First-principles data

r²SCAN run on disilicon dinitride oxide [Imm2, orthorhombic], (501) surface plane finished: surface formation energy = 2.45 J m⁻²
r²SCAN run on SrCu₂ZnSe₃ [Pnma, orthorhombic], (121) surface plane (remark: perhaps lowered by a distortion) finished: surface formation energy = 0.44 J m⁻²
r²SCAN run on Zr₄ON [I4₁md, tetragonal], (101) surface plane finished: surface formation energy = 1.67 J m⁻²
r2SCAN+rVV10 run on Sr2N [R-3m], (0001) surface finished: surface formation energy = 0.46 J m⁻²
r²SCAN run on Sc₈Si₄S₅ [C2/m, monoclinic], (001) surface plane finished: surface formation energy = 0.49 J m⁻²
r2SCAN+rVV10 run on KSrRh3PtBi4 [Pm], (100) surface finished: surface formation energy = 0.77 J m⁻²
r²SCAN run on YPd₅Hg₂ [I4/mmm, tetragonal], (116) surface plane finished: surface formation energy = 1.12 J m⁻²
r²SCAN run on Pd₇Se₄ [P2₁2₁2, orthorhombic], (001) surface plane finished: surface formation energy = 0.83 J m⁻²